Calculated properties

Task: estimate the DFT (PBEsol) result for trigonal Mg4S3Se3Zn2 (space group P3m1, no. 156) (same cell size and shape as Cd4Zn2S3Se3).
Answer: lowest zone-centre optic mode frequency (negative when imaginary) 30.90 cm⁻¹